First-principles data

r2SCAN predicts that a (111̄)-oriented monoclinic Sc₂Rh₃Al₉ surface (C2/c) has a work function Φ of 4.07 eV. evGW0 from r2SCAN predicts that NaLi3TiTeSe3 (Pnma) has an Eg^dir (evGW₀) of 3.90 eV. r2SCAN+rVV10 predicts that orthorhombic CdBrCl (Pnma) has an average volume per atom of 26.4 Å^3/atom. r2SCAN predicts that cubic PtSi₂ (Fm3̄m) has a magnetic moment per atom of 0.00 Bohr magnetons per atom. r2SCAN+rVV10 gives monoclinic Lu₂Bi₂In₂S₉ (P2₁/m) an incompressibility of 36 GPa. r2SCAN+U gives orthorhombic Ca₇Cu₈NiO₁₆ (Amm2) a G-modulus of 46 GPa and a modulus of elasticity in tension of 122 GPa. r2SCAN predicts that a (001)-oriented tetragonal TiVGe surface (P4/nmm) (remark: on (001), next to Ti) has a r2SCAN CH₄(g) dissociative chemisorption barrier of 0.75 eV, a dissociation barrier of adsorbed CH₄ (r2SCAN) of 0.94 eV, a r2SCAN transition-state energy for CH₄ dissociation of 0.75 eV and an energy of dissociatively adsorbed CH₄ with adjacent fragments, using the r²SCAN functional of 0.05 eV. r2SCANh gives GeSiS4 (I-4) a calculated smallest direct band-gap energy Eg,dir of 3.74 eV, a bandgap calculated with spin–orbit coupling (SOC) of 3.52 eV, a D_calc of 2.73 g cm⁻³ and an E_hull (compound itself excluded from the hull) of 14 meV/atom.